Simulation summary

CuAg₃Si₂Se₆ in P1, #1, under 0.5 GPa pressure
functional: r²SCAN
min. optical phonon freq. at Γ (imag. as negative): 24.81 cm^-1